orthorhombic LaInAlSn intermetallic [Pmmm, orthorhombic] by DFT-PBEsol → formation energy from the elements -0.49 eV/atom
tetragonal rubidium magnesium thallium fluoride RbMgTlF4 [I4mm, tetragonal] by r2SCAN+D4 → static dielectric constant 13.0
orthorhombic ordered YSc0.5In0.5N2 [Cmmm, orthorhombic] by DFT-PBEsol (remark: without LO-TO splitting) → highest-frequency Γ mode without LO–TO splitting 616 1/cm
hexagonal titanium tantalum niobium nitride TiTaNb4N6 [P-6m2, hexagonal] by PET-MAD-S 1.6 (machine-learned potential) → Voigt–Reuss–Hill shear modulus 186.3 GPa, Young's modulus (Voigt–Reuss–Hill average) 446.0 GPa, elastic constant C11 500.2 GPa, elastic constant C12 161.5 GPa, elastic constant C13 73.27 GPa, elastic constant C33 593.2 GPa
monoclinic Ga2Na2O2SSe [Pm, monoclinic] by DFT-PBEsol → conduction-band effective mass 0.25 m₀
trigonal Zn4Mg2Se5Te [P3, trigonal] by DFT-r2SCAN → formation energy from the elements -0.99 eV/atom
tetragonal Ba4AsBiO [I4mm, tetragonal] by DFT-PBEsol → directional harmonic mean hole mass ⟨1/m_h*⟩⁻¹ 0.213 m₀, Voigt–Reuss–Hill shear modulus 18.47 GPa, Young's modulus (Voigt–Reuss–Hill average) 47.38 GPa, elastic constant C11 61.77 GPa, elastic constant C12 27.34 GPa, elastic constant C13 21.41 GPa
La3AlS [Pm-3m] by DFT-HSE06 → B_0 57 GPa
monoclinic ScGe2SbTe5 [Cm, monoclinic] by PET-OMat-S (machine-learned potential) → lowest Γ-point phonon frequency excluding acoustic modes (imaginary reported as negative) -45.21 1/cm
rhombohedral Ge3Bi2Se2Te4 [R3m, rhombohedral] by DFT-HSE06 → theoretical bandgap 0.15 eV
rhombohedral lutetium rhodium hydride LuRhH6 [R-3m, rhombohedral] by DFT-r2SCAN → theoretical bandgap 1.20 eV
NbPt [P4/mmm] by DFT-HSE06 → lowest Γ-point phonon frequency excluding acoustic modes (imaginary reported as negative) 143.0 1/cm